{"compound": "Al₇Cu₄SbO₁₆", "space_group": "P2/m", "method": "PBE0", "remark": "the magnetic order is undecided", "site magnetic moment (max.) [μ_B]": 0.74, "magnetization [T]": 0.08, "E(lowest non-FM order) − E(FM) [meV per magnetic atom]": 0.0}
{"compound": "SrPtSn", "space_group": "Pnma", "method": "r2SCAN", "ρ_calc [g/cm3]": 9.11, "signed distance to the hull of all other phases (positive above) [meV per atom]": -36, "cohesive energy [eV atom⁻¹]": 4.49, "N(E_F) [per eV per atom]": 0.38}
{"compound": "InAgTeSe", "space_group": "I2₁2₁2₁", "system": "neutral tellurium vacancy", "method": "r²SCAN+rVV10", "change in net magnetic moment per vacancy [μ_B]": 0.00}
{"compound": "BiAuW2O8", "space_group": "C2/m", "method": "r²SCAN+rVV10", "formation enthalpy [eV atom⁻¹]": -1.8}
{"compound": "GaTa₄B", "space_group": "P4/nbm", "method": "r2SCAN", "formation enthalpy [eV atom⁻¹]": -0.4}
{"compound": "Hf₄ZnN₃", "space_group": "P6₃/mmc", "method": "r2SCAN", "volume [Å3/atom]": 14}
{"compound": "Cu₃GeP₇", "space_group": "P2₁/m", "method": "r2SCAN", "elastic shear modulus [GPa]": 60, "Young's modulus E [GPa]": 146}
{"compound": "Hg₂AgBS₄", "space_group": "Pmn2₁", "system": "beryllium substituting for boron", "method": "r²SCAN, against HSE06's band edges", "donor ionization energy ΔE_D from the conduction band edge [eV]": 1.30, "acceptor energy level E_A measured from the top of the valence band [eV]": 0.34, "deepest defect level measured from the nearest band edge [eV]": 0.34}
{"compound": "Nb₄In₃CuBi₈O₂₈(011̄)", "space_group": "P1", "method": "r2SCAN", "surface energy per unit area [J/m2]": 0.7}
{"compound": "Rh6Al19", "space_group": "C2/m", "method": "r2SCAN", "formation enthalpy [eV atom⁻¹]": -0.7}
{"compound": "Co₂NpGe₂", "space_group": "I4/mmm", "method": "r2SCAN", "net magnetic moment μ [μB per atom]": 0.0}
{"compound": "Zn₂Pd₂Ba", "space_group": "Fddd", "method": "r²SCAN+rVV10", "volume [Å3/atom]": 22}
{"compound": "Zn₃Pt₂Y(213̄1)", "space_group": "P6/mmm", "method": "r2SCAN", "surface energy per unit area [J/m2]": 1.5}
{"compound": "Ba7SrGa32O56", "space_group": "C2", "method": "r2SCAN", "ρ_calc [g/cm3]": 4.85, "signed distance to the hull of all other phases (positive above) [meV per atom]": 22, "cohesive energy [eV atom⁻¹]": 5.06}
{"compound": "LiGe₂VO₆(110)", "space_group": "C2/c", "system": "on: cation, u: V 3.25", "method": "r²SCAN+U with 3.25 eV on V", "E_ads (H₂O, metal/metalloid ion site) [eV]": -1.03, "E_ads (NH₃, metal/metalloid ion site) [eV]": -1.13, "adsorption energy difference (H₂O minus NH₃) at a metal or metalloid cation site [eV]": 0.10}
{"compound": "Al₂Mg₄La", "space_group": "P4₂/mnm", "method": "r2SCAN", "ρ_calc [g/cm3]": 2.90, "signed distance to the hull of all other phases (positive above) [meV per atom]": 67, "cohesive energy [eV atom⁻¹]": 2.73, "N(E_F) [per eV per atom]": 0.59}